Simulation summary

HSE06 predicts that a Moᵢ center in ZrSiO₄ [I4₁/amd] (using elemental reference phases for the atomic chemical potentials) (remark: a lower state may be missing; a hybrid suits this metal reservoir poorly; not checked against measurements) has a defect formation energy E^f for a mid-gap Fermi level of 4.46 eV, a most stable charge state with the Fermi level at midgap of 2 e, a formation energy (charge +5, Fermi level at VBM) of -9.01 eV, a formation energy (charge +4, Fermi level at VBM) of -6.98 eV, a formation energy (charge +3, Fermi level at VBM) of -4.89 eV and a formation energy (charge +2, Fermi level at VBM) of -2.00 eV.
r2SCAN + transition-state theory predicts that interstitial H in amorphous InGaZnO4 (168-atom sample no. 6) (remark: a learned potential made the glass; the activation energy is too high, to judge by measurements) has a base-10 logarithm of the defect diffusivity in cm²/s at 100 °C in the +1 charge state of -18.4, a base-10 logarithm of the defect diffusivity in cm²/s at 200 °C in the +1 charge state of -14.9, a base-10 logarithm of the defect diffusivity in cm²/s at 300 °C in the +1 charge state of -12.6 and a base-10 logarithm of the defect diffusivity in cm²/s at 400 °C in the +1 charge state of -11.0.
PBEsol on HSE06 geometries predicts that Ge_Y–Zr_Y in cubic Y₂O₃ (charge +1, spin 1/2, on the Y site with 6 O at a mean 2.28 Å and the Y site with 6 O at a mean 2.28 Å, about C1 symmetry, nucleus: Ge with 3 O at 1.84 to 1.90 Å, part of the defect and with the most spin) (remark: this charge is never the stable one; the isotropic part lacks core polarization) has an isotropic ⁷³Ge hyperfine constant of -781 MHz and a b(⁷³Ge) (hyperfine tensor with A∥ = a + 2b) of -13.0 MHz.
HSE06 gives interstitial Au diffusion in anatase TiO₂ [I4₁/amd] (path: the lowest for long-range travel, charge +1) (remark: not checked against measurements) a migration barrier E_m of 1.09 eV, a migration volume (positive if pressure raises the barrier) of 3.2 Å3, a biaxial strain sensitivity of the activation energy for migration, (001) plane, tension positive of -76 meV/%, a lower limit over orientations of the slope of hopping barrier versus tensile strain, uniaxial loading along [100] of -176 meV/% and an upper limit over orientations of the slope of hopping barrier versus tensile strain, uniaxial loading along [100] of 116 meV/%.